First-principles data

When Sr$_2$GaSbP (space group P2$_1$/m) is calculated with DFT (PBEsol), the formation energy is -0.8 eV per atom. We ran hybrid DFT (HSE06) on Cr$_2$Pd$_6$Ni (space group Fmmm) (remark: not the ground state; doubtful: it includes the strain energy of another functional's geometry) and found that its formation energy is -0.2 eV per atom. We ran PET-OMat-S+D3(BJ) (machine-learned potential) on GaAl$_4$N$_5$ (space group I$\bar{4}$) and found that its formation energy is -1.4 eV per atom. When CaSnZn2O4 (space group Pmm2) is calculated with MACE-MPA-0 (machine-learned potential), the formation energy is -1.8 eV per atom. We ran PET-OMAD-S (machine-learned potential) on Sn$_6$Ge$_2$Te$_3$Se$_5$ (space group I4/mmm) and found that its formation energy is -0.3 eV per atom. When Sr$_5$CaSe$_6$ (space group P$\bar{6}$2m) is calculated with DFT (r2SCAN), the formation energy is -2.2 eV per atom. We ran AM05 on Fe$_2$Co$_2$Ni (space group R3m) (remark: doubtful: it includes the strain energy of another functional's geometry) and found that its formation energy is 0.1 eV per atom. We ran DFT (LDA) on K$_2$PbSnGeSe$_4$ (space group Cm) (remark: doubtful: it includes the strain energy of another functional's geometry) and found that its formation energy is -0.7 eV per atom.